When a vacuum-separated ZrO2 (010) slab containing 6 cation planes and constructed from the non-centrosymmetric orthorhombic structure (space group Pca2_1) (polar along c, each face carrying 4 H2O per 27 Å² surface cell) is calculated with r²SCAN+rVV10 (remark: not checked against measurements; some molecules are loosely bound and turn easily; sensitive to the arrangement of H), the average cation Bader charge in cation layer 1 (counted from the surface with the higher vacuum level) is 2.69 e, the average cation Bader charge in cation layer 2 (counted from the surface with the higher vacuum level) is 2.68 e, the average cation Bader charge in cation layer 3 (counted from the surface with the higher vacuum level) is 2.68 e, the average cation Bader charge in cation layer 4 (counted from the surface with the higher vacuum level) is 2.68 e, the average cation Bader charge in cation layer 5 (counted from the surface with the higher vacuum level) is 2.68 e and the average cation Bader charge in cation layer 6 (counted from the surface with the higher vacuum level) is 2.71 e.

When the reaction C2H3O2* + H* → AcOH at a full inhibitor layer of acetic acid (bound by AcOH + OH* → C2H3O2* + H2O; 0.7 per nm²) on methylated a-SiO2 representing SiOCH, with surface densities of 2.8 nm⁻² for Si-CH3 and 1.4 nm⁻² for OH (A = 1.45 nm² per cell) is calculated with HSE06-D3(BJ)//r²SCAN+rVV10 (remark: r2SCAN+rVV10 missed its lab check on layers' densities and losses; a lower path may exist; one patch of a glass that a learned potential made; the products lie above the transition state; the saddle may be that of another motion; the slab may have a lower form), the activation barrier is 0.90 eV.

We ran r2SCAN on an Ir substitutional on Ge in zinc-blende Ge0.5Si0.5 and found that its Q_Bader(Ir), q = +1 is -1.89 e, its Q_Bader(Ir), q = 0 is -2.07 e and its Q_Bader(Ir), q = -1 is -2.23 e.

We ran r²SCAN on HSE06 geometries on a C–C defect pair (C_Si–C_Si) in β-silicon nitride (P6_3/m, hexagonal) (charge +1, spin 1/2, about Cs symmetry, nucleus: C with 4 N at 1.46 to 1.53 Å, part of the defect, 1.46 Å from the atom with the most spin) (remark: in a test radical the isotropic part was over 25% off the all-electron value) and found that its A_iso(¹³C) is -30.1 MHz and its ¹³C anisotropic hyperfine parameter b (A∥ = a + 2b) is 1.93 MHz.